DFT results

diamond(100)-(2×1), with one H on each dimer atom, after replacing 15.8 H per nm² by Br, removal of one surface atom as CBr4(g), 1.01 nm² cell | RPBE//r2SCAN+rVV10 (remark: not checked against measurements; a rebuilt layer, which a real surface needn't reach; an upper bound) | ΔE_removal at the most favorable site found, with any ligands drawn from the surface: -1.56 eV